Ca3Ga8 intermetallic (Immm), +2% (001) biaxial strain, out-of-plane dimension fixed by r2SCAN meta-GGA → density of states within about 0.4 eV of the Fermi energy 0.320 states/eV per atom, ΔE vs. the undeformed cell 6.679 meV atom⁻¹, mean in-plane stress (negative in compression) 2.314 GPa
Sc3TeSe2 (P-3m1) by PBE+D3(BJ) → mean atomic volume 23.4 Å³/atom